## trigonal PbAl2ZrO6 (P-3m1), (10-10) slab, t_film = 6.0 Å
r2SCAN+rVV10 results
surface formation energy: 0.51 J/m^2

## orthorhombic CaRhZn (Pnma), (010) slab, t_film = 13.1 Å
PBEsol results
vacuum work function: 3.53 eV

## trigonal Ti3Fe8Pt (P3m1), neutral iron vacancy (site 2 of 4), cell size N_atoms = 36
r2SCAN results
remark: doubtful
max. displacement of host atoms: 0.125 Å

## GdZnAsO (P4/nmm), neutral Zn-on-As antisite, 32-atom cell
HSE06 results
calculated largest gap near EF: 0.298 eV
calculated HOMO-LUMO energy gap ΔEHL: 0.000 eV
maximum local spin moment: 6.849 μ_B

## monoclinic LaAu6 (C2/c), neutral gold vacancy (site 1 of 3), cell size N_atoms = 28
r2SCAN results
mean radial shift ⟨Δr⟩ of the defect's first neighbours (negative if inward): -0.108 Å
max. displacement of host atoms: 0.276 Å

## monoclinic SnGe2SiSe8 (P2)
HSE06 results
calculated electronic band gap: 2.66 eV

## tetragonal ZrAuGa2 (P4/mmm), cadmium atom occupying a gallium lattice site, on 1 of 16 sublattice sites
r2SCAN-L results
D(E) averaged from about 0.4 eV below to about 0.4 eV above EF: 0.400 states/eV per atom

## orthorhombic La2Cu3Pd3Ni4 (Cmmm)
r2SCAN results
D(E) averaged from about 0.4 eV below to about 0.4 eV above EF: 0.702 states/eV per atom
alloy formation enthalpy from the P6/mmm parent compounds LaPd3Ni2 and LaCu3Ni2: -26.42 meV/atom

## trigonal Cs3F2Cl (P-3m1), (10-10) slab, t_film = 3.8 Å
r2SCAN+rVV10 results
EA: 0.51 eV

## triclinic Hf6Ir5Rh (P-1), neutral iridium vacancy (next to 7 Hf and 4 Ir), cell size N_atoms = 24
MS-B86bl results
D(E) averaged from about 0.4 eV below to about 0.4 eV above EF: 0.487 states/eV per atom

## tetragonal La2Ir4InAs3 (P-4m2), neutral arsenic self-interstitial, relative to the pure elements, supercell of 30 atoms
r2SCAN results
E_f: 1.37 eV

## AlB2-type YB2 (P6/mmm)
WC results
reflectance R at λ = 589 nm: 30.57 %
refractive index at 589 nm: 2.434
extinction coefficient κ (λ = 589 nm): 1.493
refractive index at 193 nm: 2.402
extinction coefficient κ (λ = 193 nm): 1.716

## orthorhombic EuS2 (Immm)
PET-OMat-S (machine-learned potential) results
VRH shear modulus G: 19.38 GPa
polycrystalline Young's modulus (Hill): 49.14 GPa
highest zone-center phonon frequency of the computed cell: 498.8 cm^-1
ν_VRH: 0.268
longitudinal sound speed in the polycrystalline material: 3.565 km/s
transverse acoustic velocity vT in polycrystalline form: 2.008 km/s

## tetragonal Mn2FePdNi2 (P4mm), (110) slab, t_film = 3.9 Å
PBEsol results
magnetic moment: 2.10 μ_B/atom

## orthorhombic BaMg5Ga2 (Immm), (100) slab, t_film = 11.2 Å
HSE12 results
vacuum work function: 3.23 eV

## trigonal Mg4Zn4S5Te3 (P3m1), arsenic atom occupying a tellurium lattice site (site 3 of 3), on 1 of 9 sublattice sites
r2SCAN+D4 results
substitutional energy: 1.15 eV